Calculated properties

transition-state theory on r2SCAN+rVV10 run on clean (0001) surface of ruthenium, reaction Ru(EtCp)2 → C14H17Ru* + H* (by C-H scission; Ru(EtCp)2 = bis(ethylcyclopentadienyl)ruthenium) at a full inhibitor layer of hexanethiol (bound by HexSH → C6H13S* + ½ H2; 5.7 per nm²), less one molecule per cell,, supercell area 1.57 nm², p_gas = 10 Pa (remark: not checked against measurements; assumes that the H is carried off; with estimated vibrations) finished: log10 of the net rate per site in s⁻¹, ignoring competing reactions (150 °C) = -9.5, log10 of the net rate per site in s⁻¹, ignoring competing reactions (250 °C) = -8.0, log10 of the net rate per site in s⁻¹, ignoring competing reactions (350 °C) = -6.9
HSE06 on r2SCAN geometries run on amorphous In-Ga-Zn-O (In:Ga:Zn = 2:1:2), O atom (bonded to 1 In, 1 Ga and 1 Zn; 2.50 Å from the defect) at interstitial H (charge +1; as a hydroxyl; nearest metals Ga at 2.4 Å, In at 2.4 Å, In at 2.7 Å, Zn at 2.8 Å and Zn at 3.0 Å) (remark: such values missed their lab check; a learned potential made the glass; the sign means little, as η is near 1) finished: quadrupole coupling C_Q of ¹⁷O = -4.87 MHz
RPBE//rev-vdW-DF2 run on loss of one H atom from adsorbed CH₃O to the N/Ti-terminated TiN(100) surface, leaving HCHO* and H* (remark: not checked against measurements) finished: reaction energy (each species adsorbed separately) = 1.44 eV
HISS run on oxygen vacancy (V_O) in low-density amorphous InGaZnO₄ (ρ = 5.24 g/cm³), structure 3, 168 atoms per cell, EF = EC, μ = ½E(O₂) (remark: a learned potential made the glass; not checked against measurements) finished: formation energy at the most stable site (charge 0) = 2.53 eV
HSE06-D3(BJ)//r2SCAN+rVV10 run on α-cristobalite SiO₂(101) with 4.9 × 10¹⁴ F atoms per cm², ligand transfer F* + NbCl5 → Cl* + NbFCl4, which hands Cl to a top Si atom (originally bonded to 3 O and 1 F), 1.63 nm² slab cell (remark: not checked against measurements) finished: adsorption energy before reaction (negative if bound) = -0.51 eV, reaction energy (from the separated reactants to the separated products) = 0.28 eV, reaction energy (from the separated reactants to the adsorbed products, before desorption) = -0.24 eV, desorption energy of the gaseous product = 0.51 eV
PBE0-D3(BJ)/SMD//B3LYP-D4 run on aqueous-phase scission of the silicon–nitrogen bond in Si(NH₂)₃-NHSi(CH₃)₃ (a molecular model for SiCN) by the HF₂⁻ ion, associative pathway, 3 additional explicit waters, etchant concentration 1 mol/L (remark: this method missed its lab check) finished: Gibbs energy of the reactant complex relative to the separated reactants (25 °C) = 8.1 kJ/mol, Gibbs energy of the first transition state relative to the separated reactants (Si-F forms, 25 °C) = 34.4 kJ/mol, Gibbs energy of the first intermediate relative to the separated reactants (adduct, 25 °C) = -18.8 kJ/mol, Gibbs energy of the second intermediate relative to the separated reactants (adduct, 25 °C) = 21.9 kJ/mol, Gibbs energy of the third transition state relative to the separated reactants (H transfer, 25 °C) = 22.6 kJ/mol, Gibbs energy of the third intermediate relative to the separated reactants (adduct, 25 °C) = 3.5 kJ/mol
r2SCAN+rVV10 run on tBuCOOH adsorbed on hydroxylated anatase TiO2(001), with 4.7 terminal OH per nm², coverage 0.78 per nm², intact (remark: the real surface's reconstruction is left out) finished: deformation energy of the surface = 0.42 eV, deformation energy of the adsorbate = 0.15 eV, interaction energy of the deformed adsorbate and surface = -1.64 eV, nonlocal dispersion term of the adsorption energy = -0.27 eV
scalar-relativistic Hartree-Fock run on an isolated pair of neutral V and Cr atoms, lowest electronic state found, relative to the separate atoms (remark: not checked against measurements) finished: interaction energy (1.1 Å apart) = 37.26 eV, interaction energy (1.2 Å apart) = 24.96 eV, interaction energy (1.3 Å apart) = 17.27 eV, interaction energy (1.4 Å apart) = 12.23 eV, interaction energy (1.5 Å apart) = 8.963 eV, interaction energy (1.6 Å apart) = 6.689 eV
r2SCAN+rVV10 run on monoclinic ZrO₂(1̄11), hydroxylated (4.5 bridging OH per nm²), ethanol adsorbed, in-plane cell area 1.33 nm² (remark: not checked against measurements; includes a rearrangement of the surface) finished: molecular adsorption energy (negative if bound) = -1.38 eV
HSE run on amorphous In-Ga-Zn-O (In:Ga:Zn = 10:1:1) (remark: a learned potential made the glass; not checked against measurements) finished: mean electron effective mass = 0.224 m_e
HSE06 ΔSCF run on a-SiO₂-coated a-InGaZnO₄, O atom (bonded to 2 Si at 1.67 to 1.68 Å and 1 In at 2.34 Å; 5.4 Å from the defect's centre; 2.9 Å into the amorphous SiO2 from the interface) at an O vacancy (charge +2; 1.3 Å into the amorphous InGaZnO4 from the interface) in a stack (remark: atoms' shifts narrowly missed their lab check; one small model of the interface; includes a wider rearrangement of the stack; atoms move off their sites; not converged with the cell's size) finished: core-level O 1s binding-energy shift (relative to the same atom without the defect) = 1.70 eV
B3LYP-D4/C-PCM run on intermediate in the aqueous cleavage of the Si-H bond of SiH(GeH3)2-H (a cluster model of SiGe) by F⁻, 3 further explicit waters, etchant at 1 mol/L, associative path; at this point: adduct finished: Si-H distance (bond to the leaving group) = 1.488 Å, Si-F distance (new bond) = 1.905 Å, angle between the new bond and the bond to the leaving group = 87 degrees